Task: estimate the DFT (r2SCAN) result for In5Ag5Sr2 (No. 47).
Answer: colour parameter L* 85, CIELAB red-green coordinate a* -2, CIE b* 4 and C*ab 4

Task: estimate the DFT (r2SCAN) result for Ga8PtLa2 (No. 123).
Answer: colour parameter L* 86, CIELAB red-green coordinate a* -3, CIE b* 0.00 and C*ab 3

Q: What does DFT (r2SCAN) give for RhPt3B (Immm)?
A: The colour parameter L* is 82, the CIELAB red-green coordinate a* is 1, the CIE b* is 8 and the C*ab is 8.

Q: What does r²SCAN+rVV10 give for Ag2SrSb2 (No. 129)?
A: The colour parameter L* is 67, the CIELAB red-green coordinate a* is -2, the CIE b* is -7 and the C*ab is 7.

Q: What does DFT (r2SCAN) give for AlRu5Zr2Si2 (No. 127)?
A: The colour parameter L* is 76, the CIELAB red-green coordinate a* is 3, the CIE b* is 0.00 and the C*ab is 3.

Q: What does DFT (r2SCAN) give for W2Ti (No. 164)?
A: The colour parameter L* is 78, the CIELAB red-green coordinate a* is 1, the CIE b* is 2 and the C*ab is 2.

Q: What does DFT (r2SCAN) give for PdMg2CaBa (No. 123)?
A: The colour parameter L* is 75, the CIELAB red-green coordinate a* is 1, the CIE b* is 4 and the C*ab is 4.

Task: estimate the DFT (r2SCAN) result for Au2RhZr (No. 129).
Answer: colour parameter L* 77, CIELAB red-green coordinate a* -5, CIE b* -1 and C*ab 5

Q: What does DFT (r2SCAN) give for ZnCuSeS (No. 160)?
A: The colour parameter L* is 29, the CIELAB red-green coordinate a* is 18, the CIE b* is -12 and the C*ab is 21.

Q: What does DFT (r2SCAN) give for Mn4WNb (No. 216)?
A: The colour parameter L* is 80, the CIELAB red-green coordinate a* is 0.00, the CIE b* is 2 and the C*ab is 2.

Task: estimate the r²SCAN+rVV10 result for As10Te3 (R-3m).
Answer: colour parameter L* 84, CIELAB red-green coordinate a* 2, CIE b* -5 and C*ab 6

Task: estimate the DFT (r2SCAN) result for AlNi5Si2 (No. 55).
Answer: colour parameter L* 79, CIELAB red-green coordinate a* -3, CIE b* 12 and C*ab 13

Task: estimate the DFT (r2SCAN) result for Zn2PdCa2 (No. 15).
Answer: colour parameter L* 86, CIELAB red-green coordinate a* 0.00, CIE b* 11 and C*ab 11

Q: What does r²SCAN+rVV10 give for HgKAs (No. 194)?
A: The colour parameter L* is 63, the CIELAB red-green coordinate a* is 0.00, the CIE b* is -11 and the C*ab is 11.

Q: What does DFT (r2SCAN) give for Yb7Ni4InGe12 (P4/m)?
A: The colour parameter L* is 77, the CIELAB red-green coordinate a* is 0.00, the CIE b* is -1 and the C*ab is 1.

Task: estimate the DFT (r2SCAN) result for In8Y (No. 139).
Answer: colour parameter L* 94, CIELAB red-green coordinate a* -1, CIE b* 1 and C*ab 1

Task: estimate the DFT (r2SCAN) result for In3Ag2Ba3 (No. 12).
Answer: colour parameter L* 80, CIELAB red-green coordinate a* -2, CIE b* 10 and C*ab 10

Q: What does DFT (r2SCAN) give for Zn5La6Ge (No. 65)?
A: The colour parameter L* is 82, the CIELAB red-green coordinate a* is -1, the CIE b* is 4 and the C*ab is 4.

Task: estimate the DFT (r2SCAN) result for Ag4Al5 (Cm).
Answer: colour parameter L* 90, CIELAB red-green coordinate a* 0.00, CIE b* 0.00 and C*ab 0.00

Task: estimate the DFT (r2SCAN) result for InScY (No. 194).
Answer: colour parameter L* 74, CIELAB red-green coordinate a* 3, CIE b* 4 and C*ab 5

Q: What does DFT (r2SCAN) give for Al4Zn2La (No. 65)?
A: The colour parameter L* is 87, the CIELAB red-green coordinate a* is 1, the CIE b* is 1 and the C*ab is 2.

Task: estimate the DFT (r2SCAN) result for Mg3RhGa4 (C2/m).
Answer: colour parameter L* 83, CIELAB red-green coordinate a* 1, CIE b* 2 and C*ab 2

Q: What does DFT (r2SCAN) give for Ca2PdAu3Ga4 (P-4m2)?
A: The colour parameter L* is 88, the CIELAB red-green coordinate a* is -3, the CIE b* is 7 and the C*ab is 8.

Q: What does DFT (r2SCAN) give for InTh (No. 57)?
A: The colour parameter L* is 83, the CIELAB red-green coordinate a* is -1, the CIE b* is 3 and the C*ab is 3.